Simulation summary

We ran ωB97X-D3(BJ) on the gas-phase insertion WBr5 + GeH2 → W(GeH2Br)Br4 (remark: the bond is only partly broken in the product) and found that its W-Br distance (broken bond, in the product) is 2.76 Å, its W-Br Mayer bond order (broken bond, in the product) is 0.44, its W-Ge distance (new bond in the product) is 2.55 Å, its W-Ge Mayer bond order (new bond in the product) is 0.84, its Ge-Br distance (new bond in the product) is 2.36 Å and its Ge-Br Mayer bond order (new bond in the product) is 0.81.